DFT results

With GGA-PBEsol, we obtain for a film with its surfaces parallel to the (11$\bar{2}$0) planes of sodium titanium disulfide (thickness ≈ 10 Å, Li substituted for the outermost Na) a net spin moment of 0.05 μB/atom.

Calculations on a (001)-oriented surface of Pt$_2$Ni (I4/mmm) (film 22.0 angstroms in thickness) with HSEsol yield a net spin moment of 0.58 μB/atom.

With LDA+SOC, we obtain for CoPdNi (C2/m) a net spin moment of 0.92 μB/atom.

Calculations on OsHCl$_6$ (C2/m) with mBEEF yield a net spin moment of 0.38 μB/atom.

Calculations on the (100) surface of Co4PtNi8 (C2/m) (7.8 Å film) with HSE yield a net spin moment of 1.19 μB/atom.

With HSE, we obtain for a (10$\bar{1}$0)-oriented surface of Mn$_3$Cu$_4$Ge$_2$ (P$\bar{6}$2m) (film 17.9 angstroms in thickness) a net spin moment of 1.33 μB/atom.

With MVS, we obtain for CsCo$_2$S$_2$ (I4/mmm) a net spin moment of 1.00 μB/atom.

With r²SCAN, we obtain for the (10-10) surface of AuCrTe2 (R-3m) (3.4 Å film) a net spin moment of 0.79 μB/atom.

Calculations on Co$_4$NiAl$_3$ (Cmmm) with SOGGA11 yield a net spin moment of 0.19 μB/atom.

Calculations on a (110)-oriented surface of VAu$_8$ (I4/mmm) (film 18.5 angstroms in thickness) with r²SCAN (remark: not the ground state) yield a net spin moment of 0.34 μB/atom.

Calculations on a (101)-oriented surface of Cr$_2$Mn$_3$Al (P4/mmm) (film 10.6 angstroms in thickness) with GGA-PBEsol (remark: doubtful) yield a net spin moment of 0.25 μB/atom.

Calculations on a film with its surfaces parallel to the (010) planes of Co$_2$Pt$_2$NiAl (film thickness ~7 Å, plane indexed on the ordered lattice) with r²SCAN yield a net spin moment of 0.79 μB/atom.

With GGA-PBEsol, we obtain for a (001)-oriented surface of protactinium tetrachloride (I4$_1$/amd) (film 7.5 angstroms in thickness) a net spin moment of 0.20 μB/atom.

Calculations on a (001)-oriented surface of MnNi$_5$Zn$_6$ (Immm) (film 11.3 angstroms in thickness) with r²SCAN yield a net spin moment of 0.31 μB/atom.

Calculations on MnGaSn (I4/mmm) with r²SCAN yield a net spin moment of 1.15 μB/atom.

Calculations on a (110)-oriented surface of barium vanadium sulfide (C222$_1$) (film 11.4 angstroms in thickness) with r²SCAN yield a net spin moment of 0.20 μB/atom.

Calculations on Y3IrO7 (C2221) with HSE (remark: not the ground state) yield a net spin moment of 0.18 μB/atom.

Calculations on BaFe$_2$Ga$_5$ (C2/m) with r²SCAN yield a net spin moment of 0.50 μB/atom.

Calculations on the (110) surface of Co2Ni3 (I4/mmm) (3.4 Å film) with HSE (remark: doubtful: the run may have ended in a false, metastable or unconverged electronic or spin state) yield a net spin moment of 1.27 μB/atom.

With r²SCAN+D3(BJ), we obtain for TiBr$_2$I (Ama2) a net spin moment of 0.04 μB/atom.

Calculations on a (100)-oriented surface of SmCoGe (Pnma) (film 10.9 angstroms in thickness) with GGA-PBEsol yield a net spin moment of 1.80 μB/atom.

Calculations on 1T-chromium diselenide with rev-vdW-DF2 yield a net spin moment of 0.74 μB/atom.

Calculations on cobalt (R$\bar{3}$m) with r²SCAN+rVV10 yield a net spin moment of 1.83 μB/atom. Experiment gives Co (P63/mmc) a saturation moment per atom of 1.72 μB (extrapolated to 0 K).

With HSE12, we obtain for a (001)-oriented surface of LaFeF$_6$ (Fm$\bar{3}$m) (film 12.8 angstroms in thickness) a net spin moment of 0.62 μB/atom.